DFT results

The etch step (*O)3SiF + HF(g) + H2O(g) → (*O)2SiF2 + *OH + H2O(g) (HF breaking the Si-O back bond, with H2O as the proton's relay) on amorphous SiO2 with 4.1 OH per nm² (at a site where one Si atom starts bonded to F at 1.58, O at 1.60, O at 1.61, O at 1.63 Å, 1.45 nm² cell) was studied in transition-state theory on HSE06-D3(BJ)//r2SCAN+rVV10 (remark: r2SCAN+rVV10 missed its lab check on barriers; one patch of a glass that a learned potential made; one site of one small amorphous model; the reference surface relaxed to a lower form; the surface is metastable, as it has a lower form), where its lg(k/s⁻¹) at 25 °C, reactant already adsorbed equals -3.7, its lg(k/s⁻¹) at 250 °C, reactant already adsorbed equals 2.7 and its lg(k/s⁻¹) at 600 °C, reactant already adsorbed equals 6.0.
the reaction ScCp2Cl* + Al* → ScCp2* + AlCl* on Al/Sc-terminated Al3Sc(111) was studied in harmonic transition-state theory on rev-vdW-DF2 (remark: this method missed its lab check on barriers), where its base-10 logarithm of the per-site forward rate constant in s⁻¹ at 200 °C and unit coverages equals 8.6, its base-10 logarithm of the per-site forward rate constant in s⁻¹ at 300 °C and unit coverages equals 9.3, its base-10 logarithm of the per-site forward rate constant in s⁻¹ at 400 °C and unit coverages equals 9.9 and its lg(k_rev/s⁻¹) at 300 °C, site-normalised, unit coverages equals 9.6.
Within PBEsol on HSE06 geometries, B in an interstitial position (Bᵢ) in elemental silicon-I (charge state 0, total spin 1/2, point group approx. Cs) (remark: this charge is never the stable one) is found to have a total boron spin population of 0.26 electrons and a total silicon spin population of 0.74 electrons.
the elementary step CH₂CHCHCH₂O* + * → CH₂CHCHCH₂* + O* on Ru(10-11) was studied in rev-vdW-DF2, where its dTS(C-O), breaking bond equals 1.93 Å, its ν‡ (magnitude of the imaginary frequency, fixed slab) equals 479 cm^-1, its net Bader charge of the adsorbate at the transition state equals -0.99 e and its ΔZPE‡ (forward) equals -0.07 eV.
An ordered monolayer of the thiol C11H22S (R-SH → RS* + ½ H2, R = undec-10-enyl) on pristine Mo(110) (3.58 molecules per square nanometre, with 1 in the computational cell) was studied in BEEF-vdW on rev-vdW-DF2 geometries (remark: not checked against measurements), where its SAM formation energy per molecule vs the unfunctionalized surface and gas-phase precursor (negative if exothermic) equals -2.94 eV and its substrate workfunction (WF) before SAM deposition equals 4.79 eV.
A Ga atom (bonded to 4 O; 3.15 Å from the defect) at an O vacancy holding two H (charge +2; as one H on metal and a hydroxyl; the missing O was bonded to 2 In and 1 Zn; nearest metals In at 2.0 Å, Zn at 2.5 Å, Zn at 2.8 Å, Zn at 3.7 Å and Ga at 4.0 Å) in amorphous InGaZnO4 of low density (4.75 g/cm³) was studied in r²SCAN (remark: not checked against measurements; a learned potential made the glass; includes a lasting rearrangement of the glass; without the cell's charged background, about 0.2 eV higher per unit of positive charge; with the core hole its sign may differ), where its Ga 1s binding energy shift in the initial-state approximation, relative to the Ga mean in the pristine film equals -0.07 eV and its defect-induced initial-state shift in the Ga 1s binding energy of the same atom equals 0.04 eV.
An O atom (bonded to 3 Ga; 3.25 Å from the defect) at an O vacancy holding one H (charge -1; as H on metal; the missing O was bonded to 2 Ga and 2 Zn; nearest metals Ga at 1.4 Å, Ga at 1.7 Å, Ga at 2.1 Å, Ga at 3.0 Å and Ga at 3.6 Å) in amorphous Ga-Zn oxide (Ga:Zn = 5:1) was studied in r²SCAN (remark: not checked against measurements; a learned potential made the glass; metals trap two of the electrons, and in HSE06 such forms are almost never as stable as charge +1; without the cell's charged background, about 0.2 eV higher per unit of positive charge; with the core hole its sign may differ), where its O 1s binding energy shift in the initial-state approximation, relative to the O mean in the pristine film equals -0.69 eV and its defect-induced initial-state shift in the O 1s binding energy of the same atom equals -0.60 eV.
Within rev-vdW-DF2//r2SCAN+rVV10, the reaction [C4H11O3Si]* + Mo(CO)6 → [C4H11O3Si]Mo(CO)5* + CO at a full inhibitor layer of butyltrihydroxysilane (bound by Si(nBu)(OH)3 + OH* → SiC4H11O3* + H2O; 3.6 per nm²), less one molecule per cell, on amorphous Al₂O₃ film surface with an areal OH density of 7.2/nm² (lateral cell area: 1.11 nm²) (remark: not checked against measurements; one patch of a glass that a learned potential made; the reference layer relaxed to a lower form; the slab has a lower form) is found to have an ETS relative to the separated reactants of 0.86 eV, an Ea from the adsorbed state of 1.44 eV, an E(adsorbed products) − E(separated reactants) of 0.34 eV and a reaction energy between isolated reactants and isolated products of 0.51 eV.
The band of the antisymmetric C-H stretch of CH3 bonded to N (4 modes per cell) at the reacting site after the step SiMe3(NMe2) → SiMe3* + NMe2* on bare AlN(10-10) (lateral cell size 0.9 nm²) was studied in r2SCAN+rVV10 (remark: not checked against measurements; the product may have lower forms), where its absolute IR intensity A per cell (E-field perpendicular to the surface) equals 94 km/mol.
a self-supporting (001)-cut sheet of tetragonal anatase (I41/amd) TiO₂ made up of 6 layers of cations (without adsorbed species) was studied in r2SCAN+rVV10 (remark: not checked against measurements; the k-mesh can miss a band edge), where its depth of the bulk conduction band minimum below the mean vacuum level of the two faces equals 4.68 eV.
Within CCSD(T)//ωB97X-D3(BJ), dissociative electron attachment to gas-phase WOCl₂ yielding Cl⁻ and WOCl (remark: not checked against measurements; some of this molecule's thresholds have a large triples correction; a ground state's spin is unsure) is found to have a minimum energy thermochemically required for the reaction at 0 K of 1.06 eV.
an isolated pair of neutral Ga and Sr atoms (lowest electronic state found, relative to the separate atoms) was studied in scalar-relativistic LDA (remark: not checked against measurements), where its interaction energy at a separation of 1.2 Å equals 60.62 eV, its interaction energy at a separation of 1.3 Å equals 41.00 eV, its interaction energy at a separation of 1.4 Å equals 27.98 eV, its interaction energy at a separation of 1.5 Å equals 19.30 eV, its interaction energy at a separation of 1.6 Å equals 13.46 eV and its interaction energy at a separation of 1.8 Å equals 6.617 eV.
Within HSE06 on r2SCAN geometries, an O atom (bonded to 3 In and 1 Ga; 3.01 Å from the defect) at an O vacancy holding one H (charge +1; as H on metal; the missing O was bonded to 1 In and 2 Ga; nearest metals Ga at 1.7 Å, In at 2.2 Å, Ga at 2.8 Å, In at 3.4 Å and Ga at 3.6 Å) in indium gallium oxide (amorphous, 1 In per 1 Ga) (remark: such values missed their lab check; a learned potential made the glass; includes a lasting rearrangement of the glass) is found to have a C_Q(¹⁷O) of 3.09 MHz.
Within rev-vdW-DF2 on r2SCAN+rVV10 geometries, one CH4 molecule in amorphous Si₃₆N₂₂C₂₈H₅₄ (SiCN:H, [H] = 39 at.%) (lowest-energy interstitial site of one cell, centre 2.88 Å from the nearest pristine host atom, shortest nonbonded contact H···H 2.37 Å) (remark: not checked against measurements; the glass is a bond-switching model) is found to have an incorporation energy relative to the isolated gas species (negative if bound) of -0.38 eV.
Within LDA, orthorhombic HfO₂ (space group Pbca, antipolar) (in-plane cell vectors of the polar phase's (101) plane scaled by -2% biaxial strain, own orientation of lowest energy) (remark: not checked against measurements) is found to have a relative energy (polar Pca2_1 film = 0) of -27.7 meV per formula unit.
An O atom (bonded to 2 In and 2 Zn at 1.96 to 2.15 Å) in non-crystalline In–Ga–Zn oxide with [In]:[Ga]:[Zn] = 1:1:2 (quenched sample no. 6, free of defects) was studied in LAK on r2SCAN geometries (remark: such values missed their lab check; a learned potential made the glass), where its C_Q(¹⁷O) equals -1.35 MHz.
the surface obtained from fluorinated wurtzite ZnO(0001) (bridging F density 5.6 nm⁻²) by substituting 2 F per O at a density of 1.8 O nm⁻² (lateral cell area of 1.08 nm²) was studied in rev-vdW-DF2//r2SCAN+rVV10 (remark: a rebuilt layer, which a real surface needn't reach; the polar slab has an unscreened field), where its shift of the vacuum level from the unmodified surface, relative to the potential deep in the slab equals 0.31 eV.